1. Ir(111)-(2×2) with 0.25 ML of O in fcc sites, O atom (bonded to S, and to Ir of the surface; one of 2 alike) of intact adsorbed SO2, coverage 0.98 per nm²: r2SCAN on r2SCAN+rVV10 geometries (remark: a bond of the surface opens) ground-state q_Bader(O) -1.17 e, final-state partial charge on O from Bader analysis, including the charge of the core hole -0.75 e, extra electrons in the adsorbate's Bader volumes with the core hole relative to the ground state (overestimate of charge transfer) 0.59
2. clean Ru(0001) surface, surface Ru atom (bonded to 9 Ru, and to C and S of the adsorbate; 0.2 Å above the adsorbate-free surface's top heavy atom) beside reacted thiophene (rearranged), coverage 0.99 per nm²: PBEsol ΔSCF on r2SCAN+rVV10 geometries (remark: its lab check passed, but had no case like this; other products may be lower) Ru 3d5/2 binding energy (referenced to the Fermi level, calibrated to one measured line) 279.93 eV, binding energy offset of the ruthenium 3d5/2 photoemission peak from the substrate's own peak -0.06 eV
3. isolated neutral Mg–Ru atom pair, lowest electronic state found, relative to the separate atoms: scalar-relativistic MP2 (remark: not checked against measurements) pair interaction energy at an interatomic distance of 1.3 Å 23.71 eV, pair interaction energy at an interatomic distance of 1.4 Å 15.60 eV, pair interaction energy at an interatomic distance of 1.5 Å 9.901 eV, pair interaction energy at an interatomic distance of 1.6 Å 6.204 eV, pair interaction energy at an interatomic distance of 1.8 Å 1.975 eV, pair interaction energy at an interatomic distance of 2.2 Å -0.429 eV
4. gaseous WHCl2, name: dichlorohydridotungsten: ωB97M-V//ωB97X-D3(BJ) cation relaxation energy (E_relaxed − E_neutral geometry) -0.31 eV, E(anion, optimized) − E(anion, neutral geometry) -0.37 eV
5. C₂H₅/Cu(111), clean surface, coverage 1.14 per nm², intact: r2SCAN+rVV10 net Bader charge of the adsorbate -0.33 e, work function shift upon adsorption -0.54 eV, absolute Hirshfeld spin moment of the adsorbate 0.00 μ_B
6. Si₃N₄/GaN(11̄00) interface, N atom (bonded to 4 Ga at 1.94 to 1.96 Å; 6.3 Å into the GaN from the interface) in a stack: HSE06 (remark: one small model of the interface) IAO partial charge on N in the ground state -0.85 e
7. amorphous Ta2O5 with 4.7 OH per nm², reaction Ru(tmm)(CO)3 → Ru(tmm)(CO)2* + CO (Ru(tmm)(CO)3 = tricarbonyl(trimethylenemethane)ruthenium) at a full inhibitor layer of ethanol (bound by EtOH + OH* → C2H5O* + H2O; 4.7 per nm²), 1.27 nm² cell: ωB97M-V//r2SCAN+rVV10 (remark: not checked against measurements; a surface atom is drawn up, over an unknown barrier; from a constrained structure, not a true saddle; one patch of a glass that a learned potential made; the slab has a lower form) transition-state energy relative to the separated reactants 3.16 eV, reaction barrier from the adsorbed state 3.74 eV, ETS(inhibited) − ETS(uninhibited), each at its best site 2.52 eV
8. amorphous InGaZnO4, Ga atom (bonded to 4 O; 2.48 Å from the defect) at interstitial H (charge -1; as a hydroxyl; nearest metals Zn at 2.4 Å, Ga at 2.5 Å, Ga at 2.5 Å, In at 2.7 Å and Zn at 3.2 Å): HSE06 on r2SCAN geometries (remark: such values missed their lab check; a learned potential made the glass; metals trap two of the electrons, and in HSE06 such forms are almost never as stable as charge +1; includes a lasting rearrangement of the glass) NQCC C_Q for Ga-71 26.9 MHz